At the mTASK level, RhSbS3 (space group P21/m) shows a calculated bandgap energy of 0.29 eV.
According to DFT (PBEsol), a (11-20)-oriented RhPt$_3$ surface (space group R-3m) (5.5 Å thick) has a calculated bandgap energy of 0.00 eV.
According to DD-r2SCANH, a neutral Se vacancy (site 2 of 3) in CdZn$_5$S$_3$Se$_3$ (space group Cm) (36-atom simulation cell) has a calculated widest DOS gap near the Fermi level E$_F$ of 3.164 eV and a calculated HOMO-LUMO energy gap ΔE$_{HL}$ of 3.164 eV.
At the HSE06 hybrid DFT level, CaPt3Si (space group I4mm) (remark: without LO-TO splitting) shows a highest phonon wavenumber at q = 0 (without LO–TO splitting) of 476 cm⁻¹.